Within DFT-r2SCAN, tetragonal BaLaAlO4 [I4mm] is found to have a me* of 0.64 m₀.
orthorhombic NbNiPd [Pmmn] was studied in DFT-r2SCAN, where its average volume per atom equals 14.3 Å³ per atom.